ordered Hg₀.₄Mg₀.₆S₀.₆Te₀.₄ [R3m] by DFT (LDA) (remark: doubtful: it includes the strain energy of another functional's geometry) -> E_form -0.78 eV atom⁻¹
Sc₂AgGa [Fm3̄m] by PET-MAD-S 1.6 (machine-learned potential) -> E_form -0.51 eV atom⁻¹
BaYAgSe₃ [Cmcm] by DFT (LDA) -> E_form -1.60 eV atom⁻¹
Li₂MgIr₃Ni₃Ga₃ [Imm2] by AM05 (remark: doubtful: it includes the strain energy of another functional's geometry) -> E_form -0.36 eV atom⁻¹
ZrSnTe₄ [P3m1] by SevenNet-0 (machine-learned potential) (remark: doubtful: it includes the strain energy of another functional's geometry) -> E_form -0.52 eV atom⁻¹
Y3Zn2In [P4/mmm] by DFT-PBEsol -> E_form -0.43 eV atom⁻¹
GaAl₅As₅Sb [P3m1] by DFT-HSE06 (remark: doubtful: it includes the strain energy of another functional's geometry) -> E_form -0.52 eV atom⁻¹
TaMo3C2N2 [P3m1] by rev-vdW-DF2 (remark: doubtful: it includes the strain energy of another functional's geometry) -> E_form -0.44 eV atom⁻¹
RbScGeBr₂Cl₄ [C2] by DFT-r2SCAN -> E_form -1.82 eV atom⁻¹
ordered Cd₀.₅Hg₀.₅Se₀.₂₅Te₀.₇₅ [P3m1] by DFT-PBEsol -> E_form -0.26 eV atom⁻¹
MgCd4Hg3Se8 [P3m1] by PET-MAD-S 1.6+D3(BJ) (machine-learned potential) -> E_form -0.64 eV atom⁻¹
CsLiZrF₆ [P312] by DFT-PBEsol -> E_form -3.42 eV atom⁻¹